rhombohedral ordered Ta$_{1.5}$Nb$_{1.5}$Rh in R32, No. 155
functional: r²SCAN
tantalum electric field gradient (V$_{zz}$): 20.1 ×10²¹ V/m²
EFG asymmetry (Ta): 0.00
Ta quadrupolar coupling constant C$_{Q}$ (absolute value): 1537 MHz
highest nuclear quadrupole resonance frequency of tantalum: 329 MHz
niobium electric field gradient (V$_{zz}$): 9.02 ×10²¹ V/m²
EFG asymmetry (Nb): 0.00